Formula & Case & Theory & Remark & Result \\
\hline
a-HfO₂ (6.7 OH/nm²) & reaction O-H* + Hf(OiPr)4 → O-Hf(OiPr)3* + iPrOH (Hf(OiPr)4 = tetraisopropoxohafnium) at a full inhibitor layer of aniline (bound by aniline + OH* → C6H6N* + H2O; 4.2 per nm²), less one molecule per cell,, supercell area of 1.19 nm² & rev-vdW-DF2//r2SCAN+rVV10 & not checked against measurements; crowded by its periodic images; from a constrained structure, not a true saddle; one patch of a glass that a learned potential made; the true top may be higher & ΔE‡ (from the adsorbed state) 0.93 eV \\
a-Al₂O₃ (7.2 OH/nm²) & reaction O-H* + InMe3 → O-InMe2* + CH4 (InMe3 = trimethylindium) at a full inhibitor layer of aniline (bound by aniline + OH* → C6H6N* + H2O; 4.5 per nm²), less one molecule per cell,, supercell area of 1.11 nm² & HSE06-D3(BJ)//r2SCAN+rVV10 & not checked against measurements; one patch of a glass that a learned potential made; the slab has a lower form & TS energy relative to separated reactants 0.22 eV; ΔE‡ (from the adsorbed state) 1.37 eV; transition-state energy difference between the inhibited and uninhibited surfaces (inhibited − uninhibited, each at its best site) 1.05 eV; ΔE_rxn (separated reactants → adsorbed products) -1.26 eV; overall reaction energy, separated reactants to separated products -1.59 eV \\
W(110), with half a layer of O in threefold hollows (2×1) & reaction RuCp2 → C10H9Ru* + H* (by C-H scission, on the surface's metal atoms; RuCp2 = bis(cyclopentadienyl)ruthenium), 1.13 nm² cell, gas at 10 Pa & transition-state theory on r2SCAN+rVV10 & this method missed its lab check on sticking probabilities; assumes that the H is carried off & log10 of the net rate per site in s⁻¹ at 150 °C, ignoring competing reactions 2.4; log10 of the net rate per site in s⁻¹ at 250 °C, ignoring competing reactions 1.9; log10 of the net rate per site in s⁻¹ at 350 °C, ignoring competing reactions 1.6; log10 of the net rate per site in s⁻¹ at 450 °C, ignoring competing reactions 1.4 \\
bare Ru(0001) & HfCl4 adsorbed on a full inhibitor layer of 1,2-ethanedithiol (bound by ethanedithiol → C2H5S2* + ½ H2; 3.2 per nm²), less one molecule per cell,, 1.57 nm² cell & rev-vdW-DF2//r2SCAN+rVV10 & not checked against measurements & molecular adsorption energy (negative if bound) -2.48 eV \\
clean TiN(100) surface & reaction Mo(cht)(CO)3 → C10H7MoO3* + H* (by C-H scission, on the surface's metal atoms; Mo(cht)(CO)3 = tricarbonyl(cycloheptatriene)molybdenum) at a full inhibitor layer of 3-hexyne (bound by hexyne → C6H9* + ½ H2; 2.8 per nm²), less one molecule per cell,, cell footprint 1.78 nm², gas pressure set to 10 Pa & transition-state theory on optB88-vdW//r2SCAN+rVV10 & not checked against measurements; assumes that the H is carried off; from a constrained structure, not a true saddle; its electronic state is in doubt; other bonds change too; with estimated vibrations & log10 of the net rate per site in s⁻¹ at 150 °C, ignoring competing reactions -6.6; log10 of the net rate per site in s⁻¹ at 250 °C, ignoring competing reactions -5.8; log10 of the net rate per site in s⁻¹ at 350 °C, ignoring competing reactions -5.4 \\
amorphous SiO2 with 4.1 OH per nm² & reaction O-H* + RuCpEt(CO)2 → O-RuEt(CO)2* + CpH (RuCpEt(CO)2 = dicarbonyl(cyclopentadienyl)(ethyl)ruthenium) at a full inhibitor layer of bis(dimethylamino)dimethylsilane (bound by SiMe2(NMe2)2 + H* → SiC4H12N* + C2H7N; 2.1 per nm²), 1.45 nm² cell, gas at 10 Pa & transition-state theory on r2SCAN+rVV10 & not checked against measurements; an unconfirmed saddle; one patch of a glass that a learned potential made; the separated products may be too high; the slab has a lower form; with estimated vibrations & log10 of the net rate per site in s⁻¹ at 150 °C, ignoring competing reactions -20.3; log10 of the net rate per site in s⁻¹ at 250 °C, ignoring competing reactions -16.8; log10 of the net rate per site in s⁻¹ at 350 °C, ignoring competing reactions -14.4 \\
bare cubic TaN(100), distorted & reaction pyridine → C5H4N* + H* (by C-H scission, on the surface's metal atoms), 1.54 nm² cell & r2SCAN+rVV10 & this method missed its lab check on barriers; a structure isn't fully relaxed; the ideal slab's distortion is peculiar to this cell & ΔE‡ (from the adsorbed state) 1.36 eV; TS energy relative to separated reactants -1.19 eV \\
pristine Cu(110) & reaction Ru(tmm)(CO)3 → Ru(CO)3* + tmm* (Ru(tmm)(CO)3 = tricarbonyl(trimethylenemethane)ruthenium), supercell area of 1.08 nm² & rev-vdW-DF2//r2SCAN+rVV10 & not checked against measurements & reaction energy to the adsorbed products relative to the separated reactants (annealed surface) -2.39 eV \\
β-Si3N4(0001) with 6.0 OH and 6.0 NH per nm², carrying the product of O-H* + Ru(EtCp)(NC4H4) → O-Ru(EtCp)* + pyrrole & reaction Ru(EtCp)* + H2 → RuH(EtCp)* + H* (with that H on an atom that held the fragment), supercell area of 1.50 nm² & rev-vdW-DF2//r2SCAN+rVV10 & not checked against measurements; the slab has a lower form & ΔE‡ (from the adsorbed state) 1.08 eV; TS energy relative to separated reactants 0.55 eV; ΔE_rxn (separated reactants → adsorbed products) -0.05 eV \\